* wurtzite ZnO, interstitial nickel diffusion, path: the lowest for long-range travel within one plane, charge +2: r2SCAN (remark: not checked against measurements) migration barrier 1.15 eV
* cubic Sc2O3 (Ia-3, No. 206), interstitial germanium diffusion, path: the lowest for long-range travel, charge +4: PBEsol (remark: not checked against measurements) migration barrier 1.74 eV, migration volume (positive if pressure raises the barrier) 5.8 Å^3, dE_m/dε for in-plane biaxial strain, (001) plane (ε > 0 in tension, min. over orientations) -264 meV/%, maximum ∂Em/∂ε_biax over orientations, (001) plane, tensile strain positive 55 meV/%, (∂Em/∂ε)_min over orientations, uniaxial stress along [110], tension positive -184 meV/%, maximum strain derivative of the migration barrier over orientations, uniaxial stress along [110] (tensile strain positive) 100 meV/%
* Hf (P63/mmc, No. 194), vacancy-mediated tin diffusion, Hf-site substitutional–vacancy pair, vacancy also on the Hf site: PBEsol on r²SCAN geometries (remark: not checked against measurements) in-plane migration barrier, (001) plane 0.93 eV, upper bound on the 3D migration barrier 1.07 eV, highest transition-state energy among the impurity hops, referenced to the ground-state impurity–vacancy complex 0.86 eV, Eb(solute–vacancy), with Eb > 0 for attraction 0.12 eV
* CuAu-I ordered InGaAs2 (P-4m2), S migration by the interstitial mechanism, an ordered alloy, path: the lowest for long-range travel within one plane, charge 0: r2SCAN (remark: not checked against measurements) migration barrier 0.87 eV
* VN (P-6m2, No. 187), vacancy-mediated iridium diffusion, N-site substitutional–vacancy pair, vacancy also on the N site: r2SCAN (remark: not checked against measurements; an upper bound; activation energies built on it missed their lab check) migration energy for three-dimensional diffusion 3.90 eV, highest transition-state energy among the impurity hops, referenced to the ground-state impurity–vacancy complex 1.03 eV
* W2C (P-31m, No. 162), vacancy-mediated chromium diffusion, W-site substitutional–vacancy pair, vacancy also on the W site: optB86b-vdW on r²SCAN geometries (remark: not checked against measurements; activation energies built on it missed their lab check) diffusion barrier along [001] 2.42 eV, upper bound on the 3D migration barrier 2.47 eV, highest transition-state energy among the impurity hops, referenced to the ground-state impurity–vacancy complex 2.05 eV
* OsAl (Pm-3m), Rh migration by the vacancy mechanism, on Al's site, paired with a vacancy of Al: optB86b-vdW on r²SCAN geometries (remark: not checked against measurements; a lower, disordered structure isn't counted; an upper bound; activation energies built on it missed their lab check) migration energy for three-dimensional diffusion 4.27 eV, highest transition-state energy among the impurity hops, referenced to the ground-state impurity–vacancy complex 1.99 eV
* NbN (P-6m2), Ga migration by the vacancy mechanism, on Nb's site, paired with a vacancy of Nb: RPBE on r²SCAN geometries (remark: not checked against measurements; activation energies built on it missed their lab check) in-plane migration barrier, (001) plane 2.48 eV, upper bound on the 3D migration barrier 3.24 eV, highest transition-state energy among the impurity hops, referenced to the ground-state impurity–vacancy complex 0.50 eV
* diffusion of the interstitial Cu along the Σ13 (320)[001] symmetric tilt grain boundary in rock-salt TiN: RPBE (remark: not checked against measurements) diffusion barrier along [001] 2.07 eV
* TiAlN2 (I41/amd, No. 141), vacancy-mediated cadmium diffusion, ordered compound, not a random alloy, X_N–V_N pair (X = migrating atom): r2SCAN (remark: not checked against measurements; activation energies built on it missed their lab check) in-plane migration barrier, (001) plane 3.82 eV, upper bound on the 3D migration barrier 3.83 eV
* ZrSi2 (Cmcm), Zr migration by the vacancy mechanism, self-diffusion, axes c < a < b: r2SCAN (remark: not checked against measurements; a lower path may be missing; activation energies built on it missed their lab check) in-plane migration barrier, (010) plane 5.25 eV, upper bound on the 3D migration barrier 5.39 eV
* 3C-SiC, interstitial platinum diffusion, path: the lowest for long-range travel, charge +2: r2SCAN (remark: not checked against measurements) migration barrier 2.31 eV
* NbB2 (P6/mmm, No. 191), vacancy-mediated chromium diffusion, Nb-site substitutional–vacancy pair, vacancy also on the Nb site: optB86b-vdW on r²SCAN geometries (remark: not checked against measurements; activation energies built on it missed their lab check) in-plane migration barrier, (001) plane 5.16 eV, upper bound on the 3D migration barrier 8.11 eV, highest transition-state energy among the impurity hops, referenced to the ground-state impurity–vacancy complex 2.94 eV
* WC (P-6m2, No. 187), interstitial gallium diffusion: RPBE on r²SCAN geometries (remark: not checked against measurements) in-plane migration barrier, (001) plane 1.91 eV, upper bound on the 3D migration barrier 5.21 eV, dissolution energy of Ga at the rate-limiting saddle point (reference: bulk gallium) 10.07 eV
* Ta2AlC (P63/mmc, No. 194), interstitial titanium diffusion: optB86b-vdW on r²SCAN geometries (remark: not checked against measurements; a lower, disordered structure isn't counted; a lower resting form isn't counted) in-plane migration barrier, (001) plane 0.94 eV, dissolution energy of Ti at the rate-limiting saddle point (reference: bulk titanium) 3.32 eV
* TiSi (Pnma), Ge migration by the vacancy mechanism, on Si's site, paired with a vacancy of Si, axes b < c < a: PBEsol on r²SCAN geometries (remark: not checked against measurements; activation energies built on it missed their lab check) diffusion barrier along [100] 3.08 eV, upper bound on the 3D migration barrier 3.11 eV, highest transition-state energy among the impurity hops, referenced to the ground-state impurity–vacancy complex 2.69 eV